formula; symmetry; case; method; remark; result
LiBiSiO4; Pnma; -; HSE06 hybrid DFT; with spin-orbit coupling; decomposition energy (negative if stable) 52 meV per atom
magnesium manganese fluoride MgMnF6; #148; -; r2SCAN+rVV10; -; bulk modulus K 40 GPa
barium titanium niobium oxide Ba3TiNb4O15; #7; wavelength: 1064; at 1064 nm, r2SCAN carried to HSE06's gap by Miller's rule; -; "maximum phase-matched d_eff at 1064 nm 5.61 pm/V; d_eff²/n³ for phase-matched SHG at 1064 nm 3.06 pm²/V²; powder SHG coefficient at 1064 nm 9.20 pm/V; max. d_SHG (all polarizations parallel, λ = 1064 nm) 12.92 pm/V"
magnesium palladium telluride Mg2Pd5Te; #55; -; r2SCAN meta-GGA; -; bulk modulus K 125 GPa
Ti2Cr2C3; C2/m; no spin; r2SCAN meta-GGA; -; theoretical VBM–CBM gap 0.00 eV
Sr4NiZn3; Pmm2; -; r2SCAN meta-GGA; -; "shear modulus G 12 GPa; tensile modulus 31 GPa"
chalcopyrite CuGaTe2; #122; -; DD-r2SCANH with spin-orbit coupling; -; energy by which the lowest direct gap exceeds the band gap with the DD-r2SCANH functional 0.00 eV
ordered K0.625Li0.375TiO5As; #1; -; r2SCANh; -; magnetization M 0.00 μ_B/atom
manganese tungsten oxide Mn3WO6; #148; (11-20) slab; r2SCAN meta-GGA; -; surface energy σ 0.85 J/m2
Zr6C2N; #136; -; r2SCAN meta-GGA; -; magnetization M 0.00 μ_B/atom
Ta3AlC; Cmcm; -; DFT (PBEsol); -; V/N 14.6 Å3/atom
Sr4Ta6O19; I23; -; G0W0@r2SCAN; -; theoretical minimum direct G0W0 band gap without excitonic effects 4.63 eV